Formula, Symmetry, System, Theory, Remark, Result
alpha-quartz silicon dioxide, P3221, "Pt at an interstitial site (Pt_i), in its lowest form at each charge", HSE06, not checked against measurements, "lowest principal value of the elastic dipole (positive if it expands the crystal) (charge +2, Fermi level at the valence band top) -6.5 eV; middle principal value of the elastic dipole (positive if it expands the crystal) (charge +2, Fermi level at the valence band top) 4.7 eV; highest principal value of the elastic dipole (positive if it expands the crystal) (charge +2, Fermi level at the valence band top) 7.6 eV"
monoclinic HfO2, P21/c, "N on O's site next to Ti on Hf's site, in its lowest form at each charge", DD-r2SCAN, the supercell may bias an open shell's anisotropy; not checked against measurements, "lowest principal value of the elastic dipole (positive if it expands the crystal) (charge +2, Fermi level at the valence band top) -7.5 eV; middle principal value of the elastic dipole (positive if it expands the crystal) (charge +2, Fermi level at the valence band top) -4.0 eV; highest principal value of the elastic dipole (positive if it expands the crystal) (charge +2, Fermi level at the valence band top) 0.9 eV"
monoclinic indium gallium zinc oxide, P2/m, "W dopant on an In site (W_In), with its cations ordered, in its lowest form at each charge", DD-r2SCAN, the supercell may bias an open shell's anisotropy; not checked against measurements, "lowest principal value of the elastic dipole (positive if it expands the crystal) (charge +2, Fermi level at the valence band top) -5.8 eV; middle principal value of the elastic dipole (positive if it expands the crystal) (charge +2, Fermi level at the valence band top) -1.3 eV; highest principal value of the elastic dipole (positive if it expands the crystal) (charge +2, Fermi level at the valence band top) 9.3 eV"
wolfram, -, "He at an interstitial site (He_i), in the lowest form on its migration path", PBEsol, this method missed its lab check, lowest principal value of the elastic dipole (positive if it expands the crystal) 10.0 eV; middle principal value of the elastic dipole (positive if it expands the crystal) 10.7 eV; highest principal value of the elastic dipole (positive if it expands the crystal) 10.7 eV
4H-carborundum, -, "O dopant on a C site paired with an As dopant on a Si site (O_C–As_Si), in its lowest form at each charge", r2SCAN, not checked against measurements, "lowest principal value of the elastic dipole (positive if it expands the crystal) (charge +2, Fermi level at the valence band top) -5.7 eV; middle principal value of the elastic dipole (positive if it expands the crystal) (charge +2, Fermi level at the valence band top) 3.7 eV; highest principal value of the elastic dipole (positive if it expands the crystal) (charge +2, Fermi level at the valence band top) 17.4 eV"
beta-Ga2O3, C2/m, "F on O's site next to a vacancy of O, in its lowest form at each charge", r2SCAN, the pair may not be bound; not checked against measurements, "lowest principal value of the elastic dipole (positive if it expands the crystal) (charge +3, Fermi level at the valence band top) 0.0 eV; middle principal value of the elastic dipole (positive if it expands the crystal) (charge +3, Fermi level at the valence band top) 5.4 eV; highest principal value of the elastic dipole (positive if it expands the crystal) (charge +3, Fermi level at the valence band top) 11.3 eV"
aluminium nitride, -, "interstitial N (N_i), in its lowest form at each charge", HSE06, not checked against measurements, "lowest principal value of the elastic dipole (positive if it expands the crystal) (charge +1, Fermi level at the valence band top) 9.2 eV; middle principal value of the elastic dipole (positive if it expands the crystal) (charge +1, Fermi level at the valence band top) 13.7 eV; highest principal value of the elastic dipole (positive if it expands the crystal) (charge +1, Fermi level at the valence band top) 22.3 eV"
gallium(III) arsenide, -, "missing Ga atom paired with an As-on-Ga antisite defect (v_Ga–As_Ga), in its lowest form at each charge", r2SCAN, -, "lowest principal value of the elastic dipole (positive if it expands the crystal) (charge -2, Fermi level at the valence band top) -5.1 eV; middle principal value of the elastic dipole (positive if it expands the crystal) (charge -2, Fermi level at the valence band top) -3.8 eV; highest principal value of the elastic dipole (positive if it expands the crystal) (charge -2, Fermi level at the valence band top) -3.4 eV"